Computed values

| Compound | Symmetry | observed | Theory | Result |
|---|---|---|---|---|
| Zn4As8O7 | P3 | - | r2SCAN+rVV10 | ρ 4.36 g/cc; formation energy ΔEcp relative to the most competing phases 114 meV per atom; cohesion energy 3.64 eV atom⁻¹ |
| CaSnO3 | Pnma | band gap = 4.4 eV (orthorhombic perovskite) | DFT-HSE06 | computed minimum direct band gap 4.29 eV; computed band gap in the presence of spin-orbit coupling 4.19 eV |
| Sr7Mn4O15 | I4/mmm, No. 139 | - | r2SCAN+U | E_form -2.68 eV atom⁻¹ |
| Cs3VTe4 | Cmc21, No. 36 | - | DFT-HSE06 | computed minimum direct band gap 1.73 eV; computed band gap in the presence of spin-orbit coupling 1.58 eV |